DFT results

r2SCAN run on CdInGaO4 [Cm], neutral In vacancy (6-fold site), 28-atom cell finished: mean outward shift of the defect site's first shell of neighbours = 0.153 Å, largest shift of a host atom = 0.273 Å
r2SCAN run on B₃P₂As [Pmm2, orthorhombic], As(B)× (site 3 of 4), 24 atoms per supercell finished: mean outward shift of the defect site's first shell of neighbours = 0.315 Å, largest shift of a host atom = 0.390 Å
HSE06 run on Cs2AgCl3 [Pnma], neutral Cl vacancy (site 1 of 3), 48-atom cell finished: mean outward shift of the defect site's first shell of neighbours = -0.547 Å, largest shift of a host atom = 0.548 Å
r2SCAN run on scandium selenide (Sc₂Se₃) [R-3, rhombohedral], V(Sc)× (site 2 of 3), 40 atoms per supercell finished: mean outward shift of the defect site's first shell of neighbours = 0.065 Å, largest shift of a host atom = 0.073 Å
r2SCAN run on LiCo₂O₄ spinel, V(O)×, 28 atoms per supercell finished: mean outward shift of the defect site's first shell of neighbours = 0.088 Å, largest shift of a host atom = 0.265 Å
r2SCAN run on Ga₅Al₃AsSb₇ [Pmm2, orthorhombic], Ga(Al)× (site 2 of 3), 32 atoms per supercell finished: mean outward shift of the defect site's first shell of neighbours = -0.011 Å, largest shift of a host atom = 0.011 Å
r2SCAN run on indium gallium aluminum antimonide (In₃GaAl₂Sb₆) [P2, monoclinic], V(In)× (site 1 of 2), 24 atoms per supercell finished: mean outward shift of the defect site's first shell of neighbours = -0.247 Å, largest shift of a host atom = 0.366 Å
r2SCAN run on SrPd₂Ga intermetallic [P6₃/mmc, hexagonal], V(Sr)×, 32 atoms per supercell finished: mean outward shift of the defect site's first shell of neighbours = -0.004 Å, largest shift of a host atom = 0.098 Å
r2SCAN run on Y3Pd12Ag [P4/mmm], neutral Y vacancy (site 1 of 2), 32-atom cell finished: mean outward shift of the defect site's first shell of neighbours = -0.084 Å, largest shift of a host atom = 0.165 Å
r2SCAN run on Si₄C₃Sn [R3m, rhombohedral], V(Si)× (next to 1 C), 32 atoms per supercell (remark: doubtful: the result may have an error that comes from the set-up or the analysis) finished: mean outward shift of the defect site's first shell of neighbours = -0.091 Å
r2SCAN run on potassium tantalum sulfide (KTaS₅) [P2₁/c, monoclinic], V(K)× (9-fold site), 56 atoms per supercell finished: mean outward shift of the defect site's first shell of neighbours = -0.021 Å, largest shift of a host atom = 0.173 Å
HSE06 run on Cd₈S₆SeTe [R3m, rhombohedral], Te(Cd)× (site 4 of 8), 48 atoms per supercell finished: mean outward shift of the defect site's first shell of neighbours = 0.196 Å, largest shift of a host atom = 0.221 Å
PBEsol run on HfNbMn₂ intermetallic [Fm-3m, cubic], V(Nb)×, 32 atoms per supercell finished: mean outward shift of the defect site's first shell of neighbours = 0.087 Å, largest shift of a host atom = 0.103 Å
PBEsol run on lead silicide (PbSi₂) [P3m1, trigonal], V(Si)× (site 6 of 8), 36 atoms per supercell finished: mean outward shift of the defect site's first shell of neighbours = -0.742 Å, largest shift of a host atom = 0.742 Å
PBEsol run on Ba3Ge4 [Cmmm], neutral Ba vacancy (site 2 of 5), 28-atom cell finished: mean outward shift of the defect site's first shell of neighbours = -0.001 Å, largest shift of a host atom = 0.209 Å
HSE06 run on lithium indium tungsten oxide (LiInW₂O₈) [C2/c, monoclinic], V(O)× (site 3 of 4), 48 atoms per supercell finished: mean outward shift of the defect site's first shell of neighbours = -0.184 Å, largest shift of a host atom = 0.677 Å